An ordered monolayer of the phosphonic acid C12H24F3O3P (R-PO(OH)2 → RPO3H* + ½ H2, R = 12,12,12-trifluorododecyl) on bare Co(0001) substrate (1-molecule cell, 4.76 molecules/nm²) was studied in BEEF-vdW on rev-vdW-DF2 geometries (remark: not checked against measurements), where its reaction energy per molecule relative to the uncoated surface and gas-phase molecules (negative = favorable) equals -1.77 eV and its substrate work function before coating equals 5.13 eV.
Within HSE06 on r2SCAN geometries, an O atom (bonded to 3 Ga; 2.76 Å from the defect) at an O vacancy (charge 0; the missing O was bonded to 2 In and 1 Ga; nearest metals Ga at 1.6 Å, In at 1.7 Å, In at 2.7 Å, In at 2.9 Å and Ga at 3.4 Å) in amorphous In-Ga-O with In:Ga = 1:2 (remark: such values missed their lab check; a learned potential made the glass; the sign means little, as η is near 1) is found to have a NQCC C_Q for ¹⁷O of -4.73 MHz.
Within harmonic transition-state theory on rev-vdW-DF2, the reaction Al(N(CH3)2)(EtCp)* → Al(N(CH3)2)* + (EtCp)* on Al/Co-terminated CoAl(110) (remark: this method missed its lab check on barriers; an adsorbate's ring lies on the surface, and has nearly left its metal; the program warned about an electronic state) is found to have a log10 k_fwd (s⁻¹) at 200 °C of 9.4, a log10 k_fwd (s⁻¹) at 300 °C of 10.2 and a log10 k_fwd (s⁻¹) at 400 °C of 10.8.
Within PBE0-D3(BJ)//ωB97X-D3(BJ), the gas-phase loss of neutral pyridine from TiCl4(py) on electron-impact ionization, giving TiCl4⁺ and 2 outgoing electrons (py: pyridine) (remark: not checked against measurements) is found to have a thermochemical threshold at 0 K of 11.82 eV.